{"formula": "PuIn", "sg": "P4/mmm", "xc": "PBEsol+SOC", "DOS within ~0.4 eV of EF [states/eV per atom]": 2.167, "largest on-site spin moment [μB]": 5.037, "largest orbital moment magnitude on any atom [μB]": 2.014}